compound; space group; case; theory; remark; result
InGaSb2; R3m; -; r2SCAN+D3(BJ)-ATM; -; N(E) within ~0.2 eV of EF 0.019 states/eV per atom
Co3TlAl2; P4/mmm; -; PBEsol; -; compression modulus 169 GPa
MgHgGe2As4; I-4; uniaxially strained by -2.4% along [001]; PET-OMAD-S (machine-learned potential); without LO-TO splitting; highest-frequency Γ mode without LO–TO splitting 291 cm⁻¹
MgSnS3; R-3; -; HSE06+D3(BJ); -; conduction-band effective mass 0.64 m_0
SnZrI5Cl; P1; -; PBEsol; -; "directionally averaged hole effective mass (harmonic mean) 0.739 m_0; Voigt–Reuss–Hill shear modulus 8.56 GPa; Hill-averaged Young's modulus 21.34 GPa; maximum zone-centre phonon frequency ω_max of the modelled cell 314.5 cm⁻¹; energy relative to the composition-weighted average of SnZrCl6 and SnZrI6 in their R-3 forms 4.585 meV per atom; Hill-averaged Poisson ratio 0.247"
MgZrZn2; Fm-3m; -; HSE06; -; theoretical E_gap 0.0 eV
CuAl2-type iron digermanide; -; uniaxially strained by -1.6% along [001]; r2SCAN; -; average transverse strain 0.226 %
Zn2InPN4; Pmn21; -; WC; doubtful: it includes the strain energy of another functional's geometry; heat of formation -0.5 eV per atom